{"formula": "pyrochlore La2Zr2O7 (110)/fcc Au (111) junction", "xc": "r2SCAN+rVV10", "remark": "an idealized interface; this method failed its lab check", "inverse interface capacitance 1/Ci (ions frozen) [m²/F]": 6.4, "frozen-ion interfacial contribution to the equivalent oxide thickness [Å]": 2.2}
{"formula": "orthorhombic Si2N2O (110)/γ-Bi2MoO6 (120) junction", "xc": "r2SCAN+rVV10", "interfacial work of separation [J/m2]": 1.82, "shortest interfacial contact distance [Å]": 1.64, "dipole-induced potential shift at the interface [eV]": 0.92}
{"formula": "In0.1875Ga0.8125As0.6875P0.3125/In0.375Ga0.625P on In0.375Ga0.625P(001)", "xc": "HSE06 + SOC", "band offset CBM(second layer) − CBM(first layer) [eV]": 0.226, "band offset VBM(first layer) − VBM(second layer) [eV]": 0.413, "theoretical band gap Eg of the first layer [eV]": 1.418, "theoretical band gap Eg of the second layer [eV]": 2.057}
{"formula": "F-43m AlAs(110) on Fm-3m K2Se(110)", "xc": "r2SCAN+rVV10", "interfacial work of separation [J/m2]": 0.69, "shortest interfacial contact distance [Å]": 2.43, "dipole-induced potential shift at the interface [eV]": 2.56}
{"formula": "TiGa3 on In2AsP(001)", "xc": "DFT (r2SCAN)", "areal energy density of the interface [J/m2]": 0.84}
{"formula": "tetragonal Ga2AsP (100) [zincblende (110)]/tetragonal CuInSe2 (110) heterojunction", "xc": "hybrid DFT (HSE06)", "remark": "not checked against measurements", "band offset VBM(film) − VBM(substrate) [eV]": -0.02, "band offset CBM(film) − CBM(substrate) [eV]": 1.01}
{"formula": "orthorhombic V2B3 (010)/hexagonal CdSe (10-10) junction", "xc": "r2SCAN+rVV10", "remark": "this method failed a lab check: work of separation", "interfacial work of separation [J/m2]": 1.63}
{"formula": "tetragonal LaOF (001)/hexagonal Ti (10-10) junction", "xc": "r2SCAN+rVV10", "remark": "an idealized interface; this method failed its lab check", "inverse interfacial capacitance density including ionic relaxation [m²/F]": -0.1, "relaxed-ion interfacial contribution to the equivalent oxide thickness [Å]": 0.0}
{"formula": "crystalline MoC on an a-HfSiO4 substrate, interfacial oxygen 4.5 nm⁻²", "xc": "DFT (r2SCAN)", "remark": "a learned potential made the glass", "electrode work function (WF) after interface cleavage [eV]": 5.329}
{"formula": "P-4m2 Ga2AsP(112) [zincblende (110)] on Ia-3 Y2O3(110)", "xc": "r2SCAN+rVV10", "interfacial work of separation [J/m2]": 1.43, "shortest interfacial contact distance [Å]": 1.92, "dipole-induced potential shift at the interface [eV]": 2.90}
{"formula": "P3121 IrGe4(10-11) on F-43m GaN(110)", "xc": "r2SCAN+rVV10", "remark": "this method failed a lab check: work of separation", "interfacial work of separation [J/m2]": 1.82}
{"formula": "R3m BaTiO3(11-20) on Fm-3m CeO2(110)", "xc": "r2SCAN+rVV10", "interfacial work of separation [J/m2]": 1.51, "shortest interfacial contact distance [Å]": 2.27, "dipole-induced potential shift at the interface [eV]": 1.13}